formation of 2 NH<sub>2</sub>* from N<sub>2</sub>H<sub>4</sub>* on Ir(111) with acac preadsorbed at an areal density of 3.1 nm⁻², 1.61 nm² cell, acac: acetylacetonate by harmonic transition-state theory on RPBE//rev-vdW-DF2 (remark: the layer has a lower arrangement that the search missed; the search may have missed a lower arrangement of the layer; any barrier to entering the layer is left out) => log₁₀ of the reaction probability per gas-surface collision at 300 °C, without blocking by the layer -12.4
a shorted capacitor of polar (Pca21) Hf0.5Zr0.5O2 (111) between Pt(111) electrodes, 6 cation planes thick, ordered alloy, fcc Pt strained to fit the film, abrupt single-domain model, polarization counted from cubic fluorite, with Al in place of all the outermost cations and 1/2 O removed for each outermost cation at its top interface, polarized away from the top interface, at the interface that the polarization points away from by r²SCAN+rVV10 (remark: not checked against measurements; an electrode reconstructed; the film reconstructed here) => N<sub>contacts</sub>/A for O(film)–Pt(electrode) 8.8 per nm², smallest interatomic separation between film-side O and electrode-side Pt 2.04 Å, mean contact distance between the film's oxygen and the electrode's platinum atoms 2.18 Å, N<sub>contacts</sub>/A for Al(film)–Pt(electrode) 8.8 per nm², smallest interatomic separation between film-side Al and electrode-side Pt 2.43 Å, mean contact distance between the film's aluminum and the electrode's platinum atoms 2.84 Å